Calculated properties

* ordered Ta0.5Nb0.5W2 in No. 164, zirconium dopant on a tantalum site, 1-in-6 replacement: r2SCAN substitution energy E_sub 0.80 eV